Computed values

ordered Mg0.5Zn0.5Sb2 (space group Pc) (temperature: 900, bands: hse06, carriers: holes, doping: 19) was studied in AMSET without the carriers' screening of phonons (r2SCAN's bands fitted to HSE06's, with spin-orbit coupling), where its intrinsic hole–polar-phonon scattering rate at 900 K equals 57.7 per ps and its S (AMSET, p = 10¹⁹ cm⁻³, T = 900 K) equals 476 μV K⁻¹.

Ag2 Cd1 Ge1 Te4 (space group I-4) (temperature: 900, bands: hse06, carriers: holes, doping: 19) was studied in AMSET without the carriers' screening of phonons (r2SCAN's bands fitted to HSE06's, with spin-orbit coupling), where its intrinsic hole–polar-phonon scattering rate at 900 K equals 74.5 per ps and its S (AMSET, p = 10¹⁹ cm⁻³, T = 900 K) equals 406 μV K⁻¹.